Computed values

formula & symmetry & system & theory & remark & calculated band gap [eV] & lab value \\
\hline
CuScTe₂ & #113 & - & r²SCAN+D3(BJ) & - & 0.52 & - \\
Ni₂RhCa₂ & #71 & - & HSE06 & - & 0.00 & - \\
AlAuNiZr & #187 & - & HSE06 & - & 0.00 & - \\
trihafnium tetranitride (Hf₃N₄) & #12 & -0.75% biaxial strain in the (001) plane & vdW-DF-cx & - & 0.98 & unstrained Hf3N4 (cubic (c-Hf3N4), I-43d): band gap = 1.8 eV \\
AlGa₂In₂Sb₅ & #119 & - & HSE06 & - & 0.73 & - \\
Bi₂GeSb₂Te₇ & #164 & - & r2SCAN & - & 0.56 & - \\
YGe3 & Pm-3m & - & PBEsol & - & 0.00 & - \\
barium aluminum sulfide (BaAl₂S₄) & #97 & - & WC & - & 3.81 & BaAl2S4 (cubic, Pa-3): band gap = 4.1 eV \\
TlY₂RbSe₄ & #187 & - & DD-r²SCANH & - & 2.85 & - \\
chalcopyrite zinc tin nitride & #122 & at 5 GPa & evGW0@r²SCAN & - & 1.10 & - \\
V₂B₃ & #63 & +2% uniaxial strain along [100] & r²SCAN+rVV10 & - & 0.00 & - \\
Sc3CoIn2 & P4/mmm & -1.2% biaxial strain in the (110) plane & BEEF-vdW & - & 0.00 & - \\
Sn₃Ni₂Cu₄Sb₃ & #155 & +3% biaxial strain in the (11-20) plane, other dimensions held & HISS & - & 0.00 & - \\
Zn₂Rh₃Sb & #164 & +3% uniaxial strain along [11-20] & BEEF-vdW & - & 0.00 & - \\
HgAgNaGeSSe₃ & #1 & +2% biaxial strain in the (010) plane, other dimensions held & LDA & doubtful: the gap is so narrow that the bands may be crossed or inverted & 0.06 & - \\
SrNaSb & #216 & - & DD-PBE0 & - & 2.25 & - \\
MoCs₂OF₅ & #107 & -1.2% biaxial strain in the (001) plane & PBEsol0 & - & 3.99 & - \\
Be₃HgS₂Se₂ & #25 & - & GW (G₀W₀@r²SCAN) & - & 2.68 & - \\
PtRu & #123 & +6.75% shear strain between [100] and [001] & HSE06 & - & 0.00 & - \\
Ag₂Pt₅Pd & #71 & +1.6% uniaxial strain along [001] & HISS & - & 0.00 & - \\
Sr₄Sb₂O & #107 & on the lattice of Sr4Bi2O & PBEsol+D3 & - & 1.01 & - \\
Ru₂W & #194 & - & r2SCAN & - & 0.00 & - \\
GaB₄AsP₃Sb & #1 & - & HSE06 & - & 1.62 & - \\
aluminum(III) oxide (Al₂O₃) & #12 & on the lattice of Ga2O3 & r²SCANh & - & 5.44 & unstrained Al2O3 (θ, C2/m): band gap = 7.4 eV \\